Simulation summary

Calculations on a single Ru adatom at a B step (with a triangular microfacet) of Ru(0001), with Ge in every third edge site with transition-state theory on PBEsol (remark: the same calculation in r2SCAN+rVV10 missed its lab check on barriers; the adatom is metastable, as it's lower once it enters or rearranges the surface; functionals disagree on its spin; the added element's arrangement is assumed; the prefactor is assumed, and may be tenfold off; only a scale, as the barrier is under 3 kT) yield a single-path rate of adatom descent at the step via atomic exchange at 25 °C of 2.3e+11 s⁻¹, a single-path rate of adatom descent at the step via atomic exchange at 100 °C of 3.9e+11 s⁻¹, a single-path rate of adatom descent at the step via atomic exchange at 250 °C of 7.4e+11 s⁻¹ and a single-path rate of adatom descent at the step via atomic exchange at 400 °C of 1e+12 s⁻¹. With transition-state theory on RPBE with PBEsol's prefactor, we obtain for a single Cu adatom at an Co-substituted B-type step of Cu(111), with every second edge atom replaced by Co (remark: the same calculation in r2SCAN+rVV10 missed its lab check on barriers; the added element's arrangement is assumed; the prefactor is assumed, and may be tenfold off; only a scale, as the barrier is under 3 kT) a single-path rate of adatom descent at the step via atomic exchange at 400 °C of 1.7e+11 s⁻¹. Calculations on Rh/Rh(111), single adatom at an A-type step with alternating Rh and Sb edge atoms with transition-state theory on r2SCAN+rVV10 with PBEsol's prefactor (remark: this method missed its lab check on barriers; the adatom is metastable, as it's lower once it enters or rearranges the surface; the slab's magnetism may be an artefact; the added element's arrangement is assumed; the prefactor is assumed, and may be tenfold off; only a scale, as the barrier is under 3 kT) yield a single-path rate of adatom descent at the step via atomic exchange at 25 °C of 1.6e+12 s⁻¹, a single-path rate of adatom descent at the step via atomic exchange at 100 °C of 1.6e+12 s⁻¹, a single-path rate of adatom descent at the step via atomic exchange at 250 °C of 1.7e+12 s⁻¹ and a single-path rate of adatom descent at the step via atomic exchange at 400 °C of 1.7e+12 s⁻¹. Calculations on a single tantalum adatom at a close-packed step of Mo(110) with transition-state theory on RPBE with r2SCAN+rVV10's prefactor (remark: the same calculation in r2SCAN+rVV10 missed its lab check on barriers; the prefactor is assumed, and may be tenfold off) yield a single-path rate of adatom descent at the step via atomic exchange at 25 °C of 4.2 s⁻¹, a single-path rate of adatom descent at the step via atomic exchange at 100 °C of 870 s⁻¹, a single-path rate of adatom descent at the step via atomic exchange at 250 °C of 380000 s⁻¹ and a single-path rate of adatom descent at the step via atomic exchange at 400 °C of 1.1e+07 s⁻¹. With transition-state theory on RPBE with r2SCAN+rVV10's prefactor, we obtain for a single W adatom at a close-packed step of Ag(100) (remark: the same calculation in r2SCAN+rVV10 missed its lab check on barriers; the adatom is metastable, as it's lower once it enters or rearranges the surface; the prefactor is assumed, and may be tenfold off) a single-path rate of adatom descent at the step via atomic exchange at 25 °C of 2.2e+08 s⁻¹, a single-path rate of adatom descent at the step via atomic exchange at 100 °C of 1.4e+09 s⁻¹, a single-path rate of adatom descent at the step via atomic exchange at 250 °C of 1.1e+10 s⁻¹ and a single-path rate of adatom descent at the step via atomic exchange at 400 °C of 3.7e+10 s⁻¹. With transition-state theory on PBEsol with r2SCAN+rVV10's prefactor, we obtain for a single Ir adatom at an A step (with a square microfacet), with W in every second site of its edge, of Ir(111) (remark: the same calculation in r2SCAN+rVV10 missed its lab check on barriers; the added element's arrangement is assumed; the prefactor is assumed, and may be tenfold off) a single-path rate of adatom descent at the step via atomic exchange at 25 °C of 220 s⁻¹, a single-path rate of adatom descent at the step via atomic exchange at 100 °C of 23000 s⁻¹, a single-path rate of adatom descent at the step via atomic exchange at 250 °C of 4.6e+06 s⁻¹ and a single-path rate of adatom descent at the step via atomic exchange at 400 °C of 8.8e+07 s⁻¹. With transition-state theory on PBEsol, we obtain for a single Cu atom adsorbed at an A-type, square-microfaceted step of Pt(111) (remark: the same calculation in r2SCAN+rVV10 missed its lab check on barriers; the prefactor is assumed, and may be tenfold off) a single-path rate of adatom descent at the step via atomic exchange at 25 °C of 30 s⁻¹, a single-path rate of adatom descent at the step via atomic exchange at 100 °C of 4600 s⁻¹, a single-path rate of adatom descent at the step via atomic exchange at 250 °C of 1.5e+06 s⁻¹ and a single-path rate of adatom descent at the step via atomic exchange at 400 °C of 3.6e+07 s⁻¹. Calculations on a single Mo atom adsorbed at an A-type, square-microfaceted step of Co(0001) with transition-state theory on RPBE (remark: the same calculation in r2SCAN+rVV10 missed its lab check on barriers; functionals disagree on its spin; the prefactor is assumed, and may be tenfold off) yield a single-path rate of adatom descent at the step via atomic exchange at 25 °C of 1.5e+10 s⁻¹, a single-path rate of adatom descent at the step via atomic exchange at 100 °C of 4.3e+10 s⁻¹ and a single-path rate of adatom descent at the step via atomic exchange at 250 °C of 1.5e+11 s⁻¹. Calculations on an individual Mo adatom at the Au(111) B-step with triangular microfacets with transition-state theory on r2SCAN+rVV10 (remark: this method missed its lab check on barriers; the adatom is metastable, as it's lower once it enters or rearranges the surface; the prefactor is assumed, and may be tenfold off; only a scale, as the barrier is under 3 kT) yield a single-path rate of adatom descent at the step via atomic exchange at 25 °C of 1.5e+11 s⁻¹, a single-path rate of adatom descent at the step via atomic exchange at 100 °C of 2.3e+11 s⁻¹, a single-path rate of adatom descent at the step via atomic exchange at 250 °C of 3.7e+11 s⁻¹ and a single-path rate of adatom descent at the step via atomic exchange at 400 °C of 4.9e+11 s⁻¹. Calculations on Al/Al(111), single adatom at an A-type step with alternating Al and Si edge atoms with transition-state theory on PBEsol with r2SCAN+rVV10's prefactor (remark: the same calculation in r2SCAN+rVV10 missed its lab check on barriers; the adatom is metastable, as it's lower once it enters or rearranges the surface; the added element's arrangement is assumed; the prefactor is assumed, and may be tenfold off; only a scale, as the barrier is under 3 kT) yield a single-path rate of adatom descent at the step via atomic exchange at 25 °C of 2.1e+12 s⁻¹, a single-path rate of adatom descent at the step via atomic exchange at 100 °C of 2.3e+12 s⁻¹, a single-path rate of adatom descent at the step via atomic exchange at 250 °C of 2.5e+12 s⁻¹ and a single-path rate of adatom descent at the step via atomic exchange at 400 °C of 2.7e+12 s⁻¹.